Simulation summary

zircon-type scandium orthophosphate (I4<sub>1</sub>/amd, #141), O interstitial | r2SCAN with HSE06 band edges (remark: further charges may be stable) | E<sub>ZPL</sub> (hole capture, initial charge -2): 3.44 eV | Franck–Condon relaxation energy on hole trapping by the -2 charge state: 1.53 eV | peak emission energy E<sub>em</sub> for hole capture at charge -2 (if radiative): 1.91 eV | FWHM at 300 K of the luminescence from hole capture by a centre of charge -2: 0.78 eV
BaYCuTe<sub>2</sub>Se (Cmcm, #63), N incorporated on the Te sublattice | r2SCAN+rVV10 with HSE06 band edges (remark: further charges may be stable) | zero-phonon line energy E<sub>ZPL</sub> for capture of an electron by the defect with charge 0: 1.07 eV | d<sub>FC</sub> (electron capture, initial charge state 0): 0.31 eV | ⟨ħω⟩ (e⁻ capture, initial q = 0): 33 meV | S (Huang–Rhys, lower bound) for e⁻ capture at q = 0: 9.3 | classical ΔE<sub>b</sub> for nonradiative electron capture at charge 0: 0.47 eV | emission peak energy for radiative electron capture in charge state 0: 0.76 eV
ordered Cd<sub>0.25</sub>Zn<sub>0.75</sub>Te (P-43m, #215), Zn interstitial | r2SCAN+rVV10 with HSE06 band edges | E<sub>ZPL</sub> (hole capture, initial charge +1): 1.15 eV | Franck–Condon relaxation energy on hole trapping by the +1 charge state: 0.30 eV | peak emission energy E<sub>em</sub> for hole capture at charge +1 (if radiative): 0.86 eV | FWHM at 300 K of the luminescence from hole capture by a centre of charge +1: 0.30 eV
MgZn7Se8 (F-43m), Zn on Se's site, site 16e at 0.63 0.63 0.63 | DD-RSH-CAM | E<sub>ZPL</sub> (hole capture, initial charge +1): 2.00 eV | Franck–Condon relaxation energy on hole trapping by the +1 charge state: 0.78 eV | mean energy of the phonons coupled to hole capture by a centre of charge +1: 16 meV | lower-bound Huang-Rhys factor for capture of a hole by the defect with charge +1: 48.5 | classical barrier height E<sub>b</sub> for nonradiative h⁺ capture at q = +1: 0.48 eV | peak emission energy E<sub>em</sub> for hole capture at charge +1 (if radiative): 1.23 eV
ZnSe (zinc(II) selenide), antisite Zn on the Se sublattice | HSE06 | E<sub>ZPL</sub> (hole capture, initial charge +1): 1.42 eV | Franck–Condon relaxation energy on hole trapping by the +1 charge state: 0.57 eV | mean energy of the phonons coupled to hole capture by a centre of charge +1: 19 meV | lower-bound Huang-Rhys factor for capture of a hole by the defect with charge +1: 30.8 | classical barrier height E<sub>b</sub> for nonradiative h⁺ capture at q = +1: 0.31 eV | peak emission energy E<sub>em</sub> for hole capture at charge +1 (if radiative): 0.85 eV
antifluorite disodium sulfide (Fm-3m, #225), O incorporated on the S sublattice | r2SCAN with HSE06 band edges | zero-phonon line energy E<sub>ZPL</sub> for capture of an electron by the defect with charge +1: 2.70 eV | d<sub>FC</sub> (electron capture, initial charge state +1): 0.93 eV | ⟨ħω⟩ (e⁻ capture, initial q = +1): 25 meV | S (Huang–Rhys, lower bound) for e⁻ capture at q = +1: 37.8 | classical ΔE<sub>b</sub> for nonradiative electron capture at charge +1: 0.84 eV | emission peak energy for radiative electron capture in charge state +1: 1.77 eV
As<sub>2</sub>SeS<sub>2</sub> (P2<sub>1</sub>/c, #14), S interstitial | r2SCAN+rVV10 with HSE06 band edges | zero-phonon line energy E<sub>ZPL</sub> for capture of an electron by the defect with charge +1: 1.57 eV | d<sub>FC</sub> (electron capture, initial charge state +1): 0.27 eV | ⟨ħω⟩ (e⁻ capture, initial q = +1): 23 meV | S (Huang–Rhys, lower bound) for e⁻ capture at q = +1: 11.8 | classical ΔE<sub>b</sub> for nonradiative electron capture at charge +1: 1.53 eV | emission peak energy for radiative electron capture in charge state +1: 1.30 eV